Computed values

Task: estimate the r²SCAN with HSE06 band edges result for Ru(i) in α-quartz germania in P3_121, #152 (Δμi = 0 for all elements, relative to the elemental phases) (remark: a lower state may be missing; an unsure finite-size correction; not checked against measurements).
Answer: formation energy ΔEf with the Fermi level at the center of the bandgap 3.17 eV and defect charge state q (EF at midgap) 2 e

Q: What does HSE give for Cu(i) in 4H-silicon carbide (Δμi = 0 for all elements, relative to the elemental phases) (remark: a lower state may be missing; not checked against measurements)?
A: The formation energy ΔEf with the Fermi level at the center of the bandgap is 4.75 eV, the defect charge state q (EF at midgap) is 1 e and the formation energy E_f of the defect with charge +1 for a Fermi level at the top of the valence band is 3.18 eV.

Q: What does HSE give for Mo(Nb) in ferroelectric lithium niobate (Δμi = 0 for all elements, relative to the elemental phases) (remark: a hybrid suits this metal reservoir poorly; not checked against measurements)?
A: The formation energy ΔEf with the Fermi level at the center of the bandgap is 2.53 eV, the defect charge state q (EF at midgap) is 1 e, the formation energy E_f of the defect with charge +1 for a Fermi level at the top of the valence band is -0.08 eV, the formation energy E_f of the defect with charge 0 for a Fermi level at the top of the valence band is 3.48 eV, the formation energy E_f of the defect with charge -1 for a Fermi level at the top of the valence band is 7.27 eV and the formation energy E_f of the defect with charge -2 for a Fermi level at the top of the valence band is 11.28 eV.

Q: What does rev-vdW-DF2 with HSE06 band edges give for interstitial Ag in ZrO2 in Pca21 (with the pure elements as reservoirs) (remark: a lower state may be missing; not checked against measurements)?
A: The formation energy ΔEf with the Fermi level at the center of the bandgap is 5.36 eV and the defect charge state q (EF at midgap) is 1 e.

Q: What does rev-vdW-DF2 with HSE06 band edges give for interstitial Fe in zinc-blende GaP in F-43m (with the pure elements as reservoirs) (remark: a lower state may be missing; not checked against measurements)?
A: The formation energy ΔEf with the Fermi level at the center of the bandgap is 2.65 eV and the defect charge state q (EF at midgap) is 1 e.

Task: estimate the r²SCAN+rVV10 with HSE06 band edges result for As(i) in romarchite (tin monoxide) (Δμi = 0 for all elements, relative to the elemental phases) (remark: an unsure finite-size correction; a lower state may be missing; not checked against measurements).
Answer: formation energy ΔEf with the Fermi level at the center of the bandgap 2.81 eV and defect charge state q (EF at midgap) 0.00 e

Task: estimate the rev-vdW-DF2 with HSE06 band edges result for Ge(Si) in FeSi-type ruthenium monosilicide (Δμi = 0 for all elements, relative to the elemental phases) (remark: an unsure finite-size correction; not checked against measurements).
Answer: formation energy ΔEf with the Fermi level at the center of the bandgap 0.84 eV and defect charge state q (EF at midgap) 0.00 e

Q: What does rev-vdW-DF2 with HSE06 band edges give for Ge on Hf's site in 1T-HfS2 in P-3m1 (with the pure elements as reservoirs) (remark: not checked against measurements)?
A: The formation energy ΔEf with the Fermi level at the center of the bandgap is 4.76 eV and the defect charge state q (EF at midgap) is 0.00 e.

Task: estimate the HSE result for Hf(Zn) in zincblende zinc telluride (Δμi = 0 for all elements, relative to the elemental phases) (remark: a hybrid suits this metal reservoir poorly; not checked against measurements).
Answer: formation energy ΔEf with the Fermi level at the center of the bandgap 1.65 eV, defect charge state q (EF at midgap) 1 e, formation energy E_f of the defect with charge +2 for a Fermi level at the top of the valence band -0.47 eV, formation energy E_f of the defect with charge +1 for a Fermi level at the top of the valence band 0.48 eV, formation energy E_f of the defect with charge 0 for a Fermi level at the top of the valence band 2.16 eV and formation energy E_f of the defect with charge -1 for a Fermi level at the top of the valence band 4.31 eV

Task: estimate the HSE result for H(N) in silicon carbodiimide nitride in Aea2, #41 (substitution at the 8b Wyckoff site, 1-fold coordinated by carbon, mean distance 1.21 Å, chemical potentials set to those of the pure elements) (remark: not checked against measurements).
Answer: formation energy ΔEf with the Fermi level at the center of the bandgap 2.21 eV, defect charge state q (EF at midgap) 0.00 e, formation energy E_f of the defect with charge +2 for a Fermi level at the top of the valence band -0.11 eV, formation energy E_f of the defect with charge 0 for a Fermi level at the top of the valence band 2.21 eV and formation energy E_f of the defect with charge -2 for a Fermi level at the top of the valence band 11.49 eV

Task: estimate the HSE result for Y(Ge) in orthorhombic germanium selenide (Δμi = 0 for all elements, relative to the elemental phases) (remark: a hybrid suits this metal reservoir poorly; not checked against measurements).
Answer: formation energy ΔEf with the Fermi level at the center of the bandgap -3.68 eV, defect charge state q (EF at midgap) 1 e and formation energy E_f of the defect with charge +1 for a Fermi level at the top of the valence band -4.36 eV

Q: What does HSE give for P(Se) in gamma-indium monoselenide in R3m, #160 (Wyckoff 3a site with 3 In neighbours, mean distance 2.65 Å, chemical potentials set to the elemental phases) (remark: not checked against measurements)?
A: The formation energy ΔEf with the Fermi level at the center of the bandgap is 1.56 eV, the defect charge state q (EF at midgap) is -1 e, the formation energy E_f of the defect with charge 0 for a Fermi level at the top of the valence band is 1.99 eV and the formation energy E_f of the defect with charge -1 for a Fermi level at the top of the valence band is 2.14 eV.

Q: What does rev-vdW-DF2 with HSE06 band edges give for Al on Mg's site in rutile MgF2 in P42/mnm (with the pure elements as reservoirs) (remark: not checked against measurements)?
A: The formation energy ΔEf with the Fermi level at the center of the bandgap is -0.34 eV and the defect charge state q (EF at midgap) is 1 e.

Task: estimate the rev-vdW-DF2 with HSE06 band edges result for C(Ba) in tetragonal perovskite BTO (Δμi = 0 for all elements, relative to the elemental phases) (remark: the perfect host is probably unstable at 0 K; not checked against measurements).
Answer: formation energy ΔEf with the Fermi level at the center of the bandgap 5.99 eV and defect charge state q (EF at midgap) 2 e

Task: estimate the rev-vdW-DF2 with HSE06 band edges result for Sn(Si) in zincblende GeSi in F-43m, #216 (Δμi = 0 for all elements, relative to the elemental phases) (remark: not checked against measurements).
Answer: formation energy ΔEf with the Fermi level at the center of the bandgap 0.48 eV and defect charge state q (EF at midgap) 0.00 e

Task: estimate the rev-vdW-DF2 with HSE06 band edges result for Be(Al) in zincblende aluminum arsenide in F-43m, #216 (Δμi = 0 for all elements, relative to the elemental phases) (remark: not checked against measurements).
Answer: formation energy ΔEf with the Fermi level at the center of the bandgap 0.74 eV and defect charge state q (EF at midgap) -1 e

Q: What does rev-vdW-DF2 with HSE06 band edges give for Se(Si) in β-molybdenum disilicide (Δμi = 0 for all elements, relative to the elemental phases) (remark: an unsure finite-size correction; not checked against measurements)?
A: The formation energy ΔEf with the Fermi level at the center of the bandgap is 2.93 eV and the defect charge state q (EF at midgap) is 0.00 e.

Task: estimate the r²SCAN with HSE06 band edges result for C(Zn) in sphalerite zinc selenide (Δμi = 0 for all elements, relative to the elemental phases) (remark: not checked against measurements).
Answer: formation energy ΔEf with the Fermi level at the center of the bandgap 6.74 eV and defect charge state q (EF at midgap) 0.00 e

Q: What does rev-vdW-DF2 with HSE06 band edges give for Na(i) in anatase titanium dioxide in I4_1/amd, #141 (Δμi = 0 for all elements, relative to the elemental phases) (remark: a lower state may be missing; not checked against measurements)?
A: The formation energy ΔEf with the Fermi level at the center of the bandgap is -1.35 eV and the defect charge state q (EF at midgap) is 1 e.

Q: What does HSE give for As(O) in magnesium aluminate spinel in Fd-3m, #227 (Δμi = 0 for all elements, relative to the elemental phases) (remark: not checked against measurements)?
A: The formation energy ΔEf with the Fermi level at the center of the bandgap is 10.22 eV, the defect charge state q (EF at midgap) is 1 e, the formation energy E_f of the defect with charge +3 for a Fermi level at the top of the valence band is 1.44 eV, the formation energy E_f of the defect with charge +2 for a Fermi level at the top of the valence band is 4.00 eV, the formation energy E_f of the defect with charge +1 for a Fermi level at the top of the valence band is 6.63 eV and the formation energy E_f of the defect with charge 0 for a Fermi level at the top of the valence band is 10.23 eV.

Q: What does HSE give for La(Y) in yttrium aluminum garnet (YAG) (Δμi = 0 for all elements, relative to the elemental phases) (remark: a hybrid suits this metal reservoir poorly; not checked against measurements)?
A: The formation energy ΔEf with the Fermi level at the center of the bandgap is 0.92 eV, the defect charge state q (EF at midgap) is 0.00 e and the formation energy E_f of the defect with charge 0 for a Fermi level at the top of the valence band is 0.92 eV.

Task: estimate the r²SCAN with HSE06 band edges result for H on O's site in B-Nb2O5 in C2/c (on the 8f site with 2 Nb neighbours at a mean 1.94 Å, with the pure elements as reservoirs) (remark: not checked against measurements).
Answer: formation energy ΔEf with the Fermi level at the center of the bandgap 2.90 eV and defect charge state q (EF at midgap) 1 e

Q: What does HSE give for C(O) in PZT 50/50 in R3m, #160 (using pure-element chemical potentials, for the 9b site bonded to 1 Zr, 1 Ti and 1 Pb with bonds averaging 2.19 Å) (remark: an unsure finite-size correction; not checked against measurements)?
A: The formation energy ΔEf with the Fermi level at the center of the bandgap is 4.87 eV, the defect charge state q (EF at midgap) is 6 e and the formation energy E_f of the defect with charge +6 for a Fermi level at the top of the valence band is -6.92 eV.

Q: What does rev-vdW-DF2 with HSE06 band edges give for Fe on Al's site in GaAl7N8 in Cm (an ordered alloy, on the 2a site with 4 N neighbours at a mean 1.90 Å, with the pure elements as reservoirs) (remark: not checked against measurements)?
A: The formation energy ΔEf with the Fermi level at the center of the bandgap is 3.99 eV and the defect charge state q (EF at midgap) is 0.00 e.

Task: estimate the rev-vdW-DF2 with HSE06 band edges result for Sb(P) in zincblende boron phosphide (Δμi = 0 for all elements, relative to the elemental phases) (remark: not checked against measurements).
Answer: formation energy ΔEf with the Fermi level at the center of the bandgap 2.71 eV and defect charge state q (EF at midgap) 0.00 e

Q: What does HSE give for B(N) in ScAl7N8 in Cm, #8 (chemically ordered alloy, 2a site, 4 Al neighbors, mean bond length 1.94 Å, elemental reservoirs) (remark: not checked against measurements)?
A: The formation energy ΔEf with the Fermi level at the center of the bandgap is 6.48 eV, the defect charge state q (EF at midgap) is -1 e, the formation energy E_f of the defect with charge +4 for a Fermi level at the top of the valence band is -0.57 eV, the formation energy E_f of the defect with charge +1 for a Fermi level at the top of the valence band is 4.50 eV, the formation energy E_f of the defect with charge 0 for a Fermi level at the top of the valence band is 6.49 eV and the formation energy E_f of the defect with charge -1 for a Fermi level at the top of the valence band is 9.17 eV.

Task: estimate the rev-vdW-DF2 with HSE06 band edges result for Be on Al's site in alpha-AlF3 in R-3c (with the pure elements as reservoirs) (remark: not checked against measurements).
Answer: formation energy ΔEf with the Fermi level at the center of the bandgap 3.60 eV and defect charge state q (EF at midgap) -1 e

Q: What does HSE give for As(i) in gallium antimonide-I (Δμi = 0 for all elements, relative to the elemental phases) (remark: an unsure finite-size correction; a lower state may be missing; not checked against measurements)?
A: The formation energy ΔEf with the Fermi level at the center of the bandgap is 2.93 eV, the defect charge state q (EF at midgap) is 1 e, the formation energy E_f of the defect with charge +1 for a Fermi level at the top of the valence band is 2.49 eV, the formation energy E_f of the defect with charge 0 for a Fermi level at the top of the valence band is 3.01 eV and the formation energy E_f of the defect with charge -1 for a Fermi level at the top of the valence band is 3.56 eV.

Task: estimate the r²SCAN with HSE06 band edges result for Cr on Ge's site in diamond-cubic Ge in Fd-3m (with the pure elements as reservoirs) (remark: an unsure finite-size correction; not checked against measurements).
Answer: formation energy ΔEf with the Fermi level at the center of the bandgap 1.80 eV and defect charge state q (EF at midgap) -1 e

Task: estimate the r²SCAN with HSE06 band edges result for Mo on Al's site in Al7BN8 in Cm (an ordered alloy, on the 4b site with 4 N neighbours at a mean 1.90 Å, with the pure elements as reservoirs) (remark: not checked against measurements).
Answer: formation energy ΔEf with the Fermi level at the center of the bandgap 4.25 eV and defect charge state q (EF at midgap) 1 e

Q: What does HSE give for Li(i) in alpha-silicon nitride (Δμi = 0 for all elements, relative to the elemental phases) (remark: a lower state may be missing; not checked against measurements)?
A: The formation energy ΔEf with the Fermi level at the center of the bandgap is -0.37 eV, the defect charge state q (EF at midgap) is 1 e and the formation energy E_f of the defect with charge +1 for a Fermi level at the top of the valence band is -3.43 eV.

Q: What does rev-vdW-DF2 with HSE06 band edges give for Hf on Cd's site in zinc-blende CdS in F-43m (with the pure elements as reservoirs) (remark: not checked against measurements)?
A: The formation energy ΔEf with the Fermi level at the center of the bandgap is -2.02 eV and the defect charge state q (EF at midgap) is 2 e.